DFT results

Se_W^0 (next to 5 S and 1 Se) in W3TaS7Se (Pm) (24-atom supercell, referenced to the pure elements) was studied in rVV10, where its defect formation enthalpy ΔH_f equals 5.4 eV.
A neutral S vacancy in V2S (P4/nmm) (24-atom cell, V-rich) was studied in MACE-MPA-0 (machine-learned potential) (remark: doubtful: it includes the strain energy of another functional's geometry), where its defect formation enthalpy ΔH_f equals 0.9 eV.
V_Nb^0 in ScSi2NbO8 (I-4) (48-atom supercell, referenced to the pure elements) was studied in BEEF-vdW (remark: doubtful: it includes the strain energy of another functional's geometry), where its defect formation enthalpy ΔH_f equals 16.4 eV.
Within GGA-PBEsol, Sb_i^0 in ordered Ga0.75Al0.25As0.5Sb0.5 (Pm) (32-atom supercell, referenced to the pure elements) (remark: doubtful) is found to have a defect formation enthalpy ΔH_f of 2.6 eV.
Within HSE06, a neutral Zn vacancy in Sc4AgZn2Al (R-3m) (32-atom cell, from the pure elements) (remark: doubtful: it includes the strain energy of another functional's geometry) is found to have a defect formation enthalpy ΔH_f of 1.7 eV.
Within PET-OMat-S (machine-learned potential), Sn_Zn^0 in SnZn2La5 (I4/mcm) (32-atom supercell, referenced to the pure elements) is found to have a defect formation enthalpy ΔH_f of -1.2 eV.
V_Pt^0 (next to 8 Pt and 4 Rh) in Pt5Rh3 (C2) (32-atom host supercell, Rh-rich regime) was studied in PET-OMat-S (machine-learned potential), where its defect formation enthalpy ΔH_f equals 1.1 eV.
Within GGA-PBEsol, V_Au^0 (14-fold site) in Au4RhSc5 (P4/mmm) (40-atom supercell, referenced to the pure elements) is found to have a defect formation enthalpy ΔH_f of 2.0 eV.
Within r²SCAN+SOC, N_i^0 in Al3Cu2Ir (P4/mmm) (24-atom supercell, referenced to the pure elements) is found to have a defect formation enthalpy ΔH_f of 0.8 eV.
V_S^0 in YLaS2 (R-3m) (28-atom supercell, referenced to the pure elements) was studied in r²SCAN+SOC, where its defect formation enthalpy ΔH_f equals 5.0 eV.
Within MACE-MPA-0 (machine-learned potential), V_Mg^0 in ordered Mg0.4Cd0.2Zn0.4Se (I-4m2) (30-atom supercell, referenced to the pure elements) is found to have a defect formation enthalpy ΔH_f of 3.7 eV.
Within SG4, V_Ga^0 (site 2 of 3) in Ga5In2As2Sb5 (Imm2) (28-atom supercell, referenced to the pure elements) (remark: doubtful: it includes the strain energy of another functional's geometry) is found to have a defect formation enthalpy ΔH_f of 2.5 eV.
V_Ga^0 (site 1 of 3) in Al3Ga3P5Sb (P3m1) (36-atom supercell, referenced to the pure elements) was studied in GGA-PBEsol, where its defect formation enthalpy ΔH_f equals 3.8 eV.
Zr_i^0 in ordered Hf0.5Zr0.5C (P-3m1) (36-atom supercell, referenced to the pure elements) was studied in r²SCAN, where its defect formation enthalpy ΔH_f equals 9.2 eV.
Te_Hg^0 (next to 2 S and 2 Te) in ordered Hg0.5Zn0.5S0.25Te0.75 (Cm) (32-atom supercell, referenced to the pure elements) was studied in BEEF-vdW (remark: doubtful: it includes the strain energy of another functional's geometry), where its defect formation enthalpy ΔH_f equals 1.1 eV.
V_Se^0 (site 5 of 5) in Sn2Hf3Se5Te5 (P1) (30-atom supercell, referenced to the pure elements) was studied in rVV10, where its defect formation enthalpy ΔH_f equals 2.8 eV.
Within GGA-PBEsol, a neutral Al vacancy (site 5 of 6) in Al2O3 (Pm) (30-atom cell, Al-rich) is found to have a defect formation enthalpy ΔH_f of 11.6 eV.
Within PET-OMat-S (machine-learned potential), V_Ga^0 in ordered Sc0.25Ga0.5Al0.25N (P-4m2) (32-atom supercell, referenced to the pure elements) (remark: doubtful: the cell, or its vacuum, may be too small for this result) is found to have a defect formation enthalpy ΔH_f of 6.3 eV.
Within GGA-PBEsol, V_As^0 (next to 1 Ga and 3 In) in ordered In0.5Ga0.5As (I-42m) (32-atom supercell, referenced to the pure elements) is found to have a defect formation enthalpy ΔH_f of 2.2 eV.
Within GGA-PBEsol, V_Mn^0 (site 1 of 4) in Mn13Si3 (Pm-3m) (32-atom host supercell, Si-rich regime) (remark: doubtful) is found to have a defect formation enthalpy ΔH_f of 1.6 eV.
Within r²SCAN, Ga_P^0 (site 3 of 3) in Ga6P5Sb (Cm) (36-atom supercell, referenced to the pure elements) is found to have a defect formation enthalpy ΔH_f of 1.7 eV.
V_Rb^0 in AgRb2Br3Cl (Amm2) (28-atom supercell, referenced to the pure elements) was studied in MS-PBEl (remark: doubtful: it includes the strain energy of another functional's geometry), where its defect formation enthalpy ΔH_f equals 3.8 eV.
Within r²SCAN, Ni_Al^0 (next to 4 Al, 4 Nb and 4 Ni) in Al4Ni2MoNb (P-4m2) (32-atom supercell, referenced to the pure elements) is found to have a defect formation enthalpy ΔH_f of 0.4 eV.
V_Sb^0 (site 2 of 4) in Al3PSb2 (P3m1) (36-atom supercell, referenced to the pure elements) was studied in r²SCAN+rVV10, where its defect formation enthalpy ΔH_f equals 3.5 eV.
Within PET-OMat-S (machine-learned potential), Pd_i^0 in Al2Ni3PdHf2 (P3m1) (32-atom supercell, referenced to the pure elements) is found to have a defect formation enthalpy ΔH_f of 0.1 eV.
Within SCAN, V_Sb^0 in ordered GaP0.25As0.5Sb0.25 (P-4m2) (32-atom supercell, referenced to the pure elements) (remark: doubtful: it includes the strain energy of another functional's geometry) is found to have a defect formation enthalpy ΔH_f of 2.7 eV.
V_Ni^0 (site 1 of 2) in Ni6PtCo (P-6m2) (24-atom supercell, referenced to the pure elements) was studied in PET-OMat-S (machine-learned potential), where its defect formation enthalpy ΔH_f equals 1.3 eV.
Tl_Cl^0 (site 2 of 2) in Tl2CuAgCl6 (I4/mmm) (30-atom supercell, referenced to the pure elements) was studied in r²SCAN (remark: doubtful: the cell's symmetry or starting geometry may have kept it from a lower structure), where its defect formation enthalpy ΔH_f equals 0.0 eV.
Within MACE-MPA-0 (machine-learned potential), V_Sc^0 (site 2 of 3) in GaRh6Sc5 (Immm) (24-atom supercell, referenced to the pure elements) is found to have a defect formation enthalpy ΔH_f of 3.3 eV.
Within r²SCAN+D3(BJ), V_Ga^0 (site 5 of 5) in ordered In0.375Ga0.625Se0.75S0.25 (P3m1) (48-atom supercell, referenced to the pure elements) is found to have a defect formation enthalpy ΔH_f of 3.1 eV.
Within r²SCAN, Y_Zn^0 in ZnInYS3 (Cmcm) (36-atom supercell, referenced to the pure elements) (remark: doubtful: the cell's symmetry or starting geometry may have kept it from a lower structure) is found to have a defect formation enthalpy ΔH_f of -1.4 eV.
V_O^0 (site 4 of 5) in In2Cd2O5 (R3m) (36-atom supercell, referenced to the pure elements) was studied in HSE06 (remark: doubtful: it includes the strain energy of another functional's geometry), where its defect formation enthalpy ΔH_f equals 2.7 eV.